DFT results

1. monoclinic Ti3Ta2C4 (C2/m), niobium on the tantalum site, substitution level 1/6: HSEsol electronic density of states near the Fermi level (within about 0.4 eV) 0.261 states/eV per atom